Calculated properties

At the DFT-LDA level, CsPbBr2Cl (space group P4/mmm) shows a mean electron mass of 0.22 m_e.

According to DFT-LDA, a sheet of In4Ga2Se5S (space group Cm) (1 layer) has a mean electron mass of 0.18 m_e.

At the DFT-LDA level, orthorhombic Sb2S3 (diantimony trisulfide) (space group Pnma) shows a mean electron mass of 0.53 m_e.

At the GGA-PBE level, In4GaAlP6 (space group Cm) shows a mean electron mass of 0.08 m_e.

According to GGA-PBEsol, Al6P4SbAs (space group Cm) (remark: doubtful) has a mean electron mass of 0.31 m_e.

According to RPBE, half-Heusler lithium zinc phosphide has a mean electron mass of 0.13 m_e.

At the GGA-PBE level, orthorhombic CsRbAu2Se2 (space group Amm2) shows a mean electron mass of 0.52 m_e.

At the GGA-PBE level, trigonal MgZnSe2 (space group P3m1) shows a mean electron mass of 0.14 m_e.

According to r²SCAN, triclinic CaCd3C4O12 (space group P-1) has a mean electron mass of 0.69 m_e.

At the optB86b-vdW level, an atomically thin sheet of 3R-moly disulfide (space group R3m) (2 layers) (remark: doubtful) shows a mean electron mass of 0.78 m_e.

According to PBE+D3(BJ), an atomically thin sheet of rhombohedral CdCl2 (cadmium dichloride) (space group R-3m) (5 layers) has a mean electron mass of 0.38 m_e.

According to PBE+D3(BJ), trigonal BiBr3 (bismuth(III) bromide) (space group P-31m) has a mean electron mass of 0.50 m_e.

According to GGA-PBE, orthorhombic SnSi2Ge3 (space group Imm2) (remark: doubtful: the gap is so narrow that the bands may be inverted) has a mean electron mass of 0.12 m_e.

According to GLLB-SC, an atomically thin sheet of trigonal In2SeS (space group P3m1) (1 layer) has a mean electron mass of 0.25 m_e.

According to r²SCAN+rVV10, monoclinic WMoS2Se2 (space group Cm) has a mean electron mass of 0.58 m_e.

According to vdW-DF-cx, Y4In4AlGaN10 (space group P2/m) has a mean electron mass of 0.17 m_e.